{"compound": "vacuum-separated ZrO2 (011) slab containing 10 cation planes and constructed from the non-centrosymmetric orthorhombic structure (space group Pca2_1)", "system": "polar axis along c, clean surfaces", "method": "r²SCAN+rVV10", "remark": "not checked against measurements; it may have no barrier to the lower form; only metastable", "difference in vacuum energy level, positively poled face minus negatively poled face [eV]": -1.93}